DFT results

compound & space group & theory & energy of mixing from In3Ga2SbAs4 and In3Al2SbAs4 in the Cm structure [meV/atom] \\
\hline
In$_{3}$AlGaSbAs$_{4}$ & Cm, monoclinic & DFT-PBEsol & -2.624 \\